Calculated properties

Measurements on undoped GeBiSbTe4 (trigonal, R-3m) find a band gap of 0.2 eV. With r²SCAN+rVV10, we obtain for Ga_{Ge} in GeBiSbTe4 (R3m) (1 in 4) a theoretical maximum bandgap in the neighbourhood of the Fermi energy of 0.218 eV and a theoretical energy of the lowest unoccupied state relative to the highest occupied state of 0.000 eV.